{"formula": "ruthenium monosilicide (RuSi)", "sg": "Pm-3m", "case": "chlorine interstitial (Cl_i), at 1 bar Cl2, assuming no compound formation", "xc": "RPBE on rescaled r²SCAN geometries", "remark": "not checked against measurements; the small cell strains the interstitial, raising its energy", "log10 of the chlorine solubility (atoms per host atom) at 100 °C": -121.0, "log10 of the chlorine solubility (atoms per host atom) at 400 °C": -69.1, "log10 of the chlorine solubility (atoms per host atom) at 800 °C": -45.0}
{"formula": "bare a-InGaZnO4 surface", "case": "surface O atom (bonded to Ga, Zn and In, and to Ga of the adsorbate; 1.7 Å below the adsorbate-free surface's top heavy atom) beside intact adsorbed GaCl3, surface coverage 0.86 nm⁻²", "xc": "r²SCAN ΔSCF on r²SCAN+rVV10 geometries", "remark": "its lab check passed, but had no case like this; one small patch, and a learned potential made the glass; partly dissociated, with a bond stretched by over 18%", "BE(O 1s) relative to E_vac of the surface prior to adsorption (single-line experimental calibration) [eV]": 536.73, "O 1s core-level shift with respect to the substrate line [eV]": 0.69, "O 1s core-level shift excluding final-state screening, relative to the same line of the substrate [eV]": 0.70, "relaxation contribution to the O 1s chemical shift with respect to the substrate peak [eV]": -0.01}
{"formula": "glassy Zr2Al2O7", "case": "reaction Al-O + HF → Al-F + H-O of one molecule with one Al-O bond, for a representative 2 Å bond between the Al under attack (bound to 6 O) and the leaving-group O (bound to 2 Al and 1 Zr, at 98° and 126° to the bond)", "xc": "r²SCAN+rVV10", "remark": "a learned potential made the glass; other bonds change too; the molecule falls apart with no barrier", "ΔZPE of reaction (vs. free molecule + bare glass) [eV]": 0.14}
{"formula": "polar orthorhombic (Pca21) HfO2", "case": "in-plane cell vectors of the polar phase's (001) plane scaled by -1% biaxial strain, own orientation of lowest energy", "xc": "r²SCAN+rVV10", "remark": "not checked against measurements", "shortest pseudocubic lattice parameter [Å]": 4.968, "intermediate pseudocubic lattice constant [Å]": 5.075, "longest edge of the pseudocubic cell [Å]": 5.179}
{"formula": "substitutional Hf on the Al site at the 180° domain wall lying in the (10-10) plane of wurtzite AlN", "case": "motion of a zigzag IDB* constrained to be planar, biaxial basal strain Δa/a = +4%, one defect (q = +1) in each 94 Å² of wall", "xc": "LDA on r²SCAN+rVV10 geometries", "remark": "not checked against measurements", "energy barrier for moving the defect-free domain wall over the same wall area [eV]": 1.817}
{"formula": "gaseous CuCl(NCMe)⁺", "case": "doublet, cation of: (acetonitrile)chlorocopper", "xc": "ωB97X-D3(BJ)", "Cu–Cl distance [Å]": 2.045, "Cu–N distance [Å]": 1.893, "Cl–Cu–N angle [°]": 165}
{"formula": "P-doped silica glass (PSG, atomic P/Si = 1/8, Si32P4O74 supercell)", "case": "reaction Si-O + H2 → Si-H + H-O of one molecule with one Si-O bond, for one 1.63 Å Si–O bond selected for low product energy, attacked Si coordinated by 4 O, leaving O by 2 Si, Si–O–Si angle 156°", "xc": "rev-vdW-DF2 on r²SCAN+rVV10 geometries", "remark": "barely checked against measurements; the glass is a bond-switching model; probably about 0.2 eV too low, to judge by coupled cluster on molecules", "saddle-point energy (isolated molecule + pristine glass taken as zero) [eV]": 2.51, "E_act with respect to the molecule's most favorable state next to the bond [eV]": 2.19}
{"formula": "nitrogen incorporated in place of oxygen in an amorphous In-Ga-O network (In-to-Ga ratio of 2 to 1)", "case": "O site initially coordinated by four In (2.14, 2.16, 2.20, 2.38 Å), Fermi level at the CBM, chemical potentials from ½N2 and ½O2", "xc": "DFT (r2SCAN)", "remark": "a learned potential made the glass; not checked against measurements, and a related check on crystals missed; a single hole may be bound too weakly; one site in one model", "E_f (q = 0) [eV]": 4.69}